DFT results

TiZr₂Pb₃O₉ (space group Amm2)
functional: r2SCAN+rVV10
cell volume per atom: 14 Å3/atom

BiSbSeTe₂ (space group R3m), +2.4% (0001) biaxial strain
functional: PET-OMat-S+D3(BJ) (machine-learned potential)
frequency of the lowest Γ-point optical mode (negative values denote imaginary frequencies): 43.28 1/cm